DFT results

Task: estimate the r2SCAN result for CaLaNiCu [Amm2].
Answer: lowest zone-centre optic mode frequency (negative when imaginary) 79.98 cm⁻¹

Q: What does r2SCAN give for CdZn5S4Se2 [P3m1] (+2.25% shear strain between [11-20] and [1-100])?
A: The lowest zone-centre optic mode frequency (negative when imaginary) is 29.18 cm⁻¹.